CdHfSb2 (P3m1) by HSEsol (remark: doubtful: the step to a band edge, which was taken from another method's bands, may not hold here) => theoretical minimum direct band gap 0.472 eV